Simulation summary

r2SCAN run on rutile VO2 finished: magnetisation μ_0M = 0.40 T, P(E_F) = 100 %